With r2SCAN meta-GGA, we obtain for an O atom (bonded to 1 Ga and 2 Zn at 1.81 to 1.91 Å) in amorphous InGaZnO4 of low density (4.75 g/cm³) (defect-free, quenched sample 1) (remark: such values missed their lab check; a learned potential made the glass) a quadrupole coupling C_Q of ¹⁷O of 5.60 MHz and a field-gradient asymmetry η of 0.48.